DFT results

(Zn, Sb) co-doped anatase TiO<sub>2</sub> (1 Zn_Ti + 2 Sb_Ti in 16 f.u.), lowest arrangement found, stress-free, space group C2, the ideal anatase cell's axes a ≤ b / PBEsol (remark: the same calculation in r2SCAN+rVV10 missed its lab check) / soft-mode frequency ω<sub>s</sub> in the a direction: 243 1/cm / frequency of the b-polarised soft phonon: 243 1/cm / frequency of the soft mode polarized along c: 306 1/cm / soft-mode dielectric strength normalised to the sum over all polar phonons (E ∥ a): 0.19 / Δε<sub>soft</sub>/ε<sub>ion</sub> along b: 0.19 / soft-mode share of the c-axis lattice permittivity: 0.11
a (111) superlattice of perovskite BaTiO3 and CaTiO3, 2 and 2 cation planes in turn, stress-free, space group R3, pseudocubic axes a ≤ b ≤ c / r²SCAN+rVV10 (remark: this method missed its lab check; the cell is polar, so this may be a frozen ferroelectric's response) / soft-mode frequency ω<sub>s</sub> in the a direction: 168 1/cm / frequency of the b-polarised soft phonon: 168 1/cm / frequency of the soft mode polarized along c: 168 1/cm / soft-mode dielectric strength normalised to the sum over all polar phonons (E ∥ a): 0.22 / Δε<sub>soft</sub>/ε<sub>ion</sub> along b: 0.22 / soft-mode share of the c-axis lattice permittivity: 0.22
erbium-doped TiO<sub>2</sub> anatase with interstitial hydrogen (1 Er in place of Ti and 1 H_int in 16 formula units), lowest arrangement found, stress-free, space group Pm, the ideal anatase cell's axes a ≤ b / PBEsol (remark: the same calculation in r2SCAN+rVV10 missed its lab check) / soft-mode frequency ω<sub>s</sub> in the a direction: 234 1/cm / frequency of the b-polarised soft phonon: 227 1/cm / frequency of the soft mode polarized along c: 270 1/cm / soft-mode dielectric strength normalised to the sum over all polar phonons (E ∥ a): 0.51 / Δε<sub>soft</sub>/ε<sub>ion</sub> along b: 0.11 / soft-mode share of the c-axis lattice permittivity: 0.11
rutile TiO2 with 1 La for Ti and 1 Cl for O in 16 formula units, lowest arrangement found, stress-free, space group P1, the ideal rutile cell's axes a ≤ b / LDA (remark: the same calculation in r2SCAN+rVV10 missed its lab check; the rutile cell can't hold a distortion that may lower it; functionals disagree on whether it's polar; the cell is polar, so this may be a frozen ferroelectric's response; undoped rutile TiO2 comes out much too soft) / soft-mode frequency ω<sub>s</sub> in the a direction: 75 1/cm / frequency of the b-polarised soft phonon: 75 1/cm / frequency of the soft mode polarized along c: 81 1/cm / soft-mode dielectric strength normalised to the sum over all polar phonons (E ∥ a): 0.16 / Δε<sub>soft</sub>/ε<sub>ion</sub> along b: 0.14 / soft-mode share of the c-axis lattice permittivity: 0.27